compound, space group, functional, result
C18H26N2O20Yb2, P-1, r²SCAN+rVV10, elastic constant (C44) 7.3 GPa; elastic constant (C55) 17.7 GPa; elastic constant (C66) 10.1 GPa; elastic constant (C14) -4.4 GPa; elastic constant (C15) 12.7 GPa; elastic constant (C16) 3.5 GPa
PdPtBi₂, P-3m1, r2SCAN, quadrupole coupling size (Bi) 36.6 MHz; highest NQR line (Bi) 6.10 MHz
Sr₂AgAu₃Sn₄, P-4m2, r2SCAN, colour CIELAB (L*) 73; colour CIELAB (a*) 6; colour CIELAB (b*) -2; colour CIELAB (C*) 6
CaMnCuC, P4/nmm, r2SCAN, field gradient Vzz (C) 0.63 ×10²¹ V/m²; field gradient's asymmetry (C) 0.00
Ca₂LaRuO₆, P-1, r2SCAN, "electrons per atom (filled shells, La 5d) 1.2; band centre from the valence band top (filled shells, La 5d) -3.06 eV; electrons per atom (filled shells, La 4f) 0.2; band centre from the valence band top (filled shells, La 4f) -2.14 eV; electrons per atom (filled shells, Ru 4d) 5.5; band centre from the valence band top (filled shells, Ru 4d) -4.17 eV"
La₃Au₄In₇, C2/m, r2SCAN, states at the Fermi level per eV per atom of its element (La 5d) 0.63; states at the Fermi level per eV per atom of its element (La 4f) 0.086; states at the Fermi level per eV per atom of its element (Au 5d) 0.071; states at the Fermi level per eV per atom of its element (In 5s) 0.050; states at the Fermi level per eV per atom of its element (In 5p) 0.28
TlCoFe₂Cl₈, P-1, r²SCAN+U+rVV10, nearest neighbours (Fe–Cl) 2.22 Å; nearest neighbours (Co–Cl) 2.40 Å; nearest neighbours (Tl–Cl) 3.21 Å
HfCuBi, I4/mmm, r²SCAN+rVV10, states at the Fermi level 0.41 per eV per atom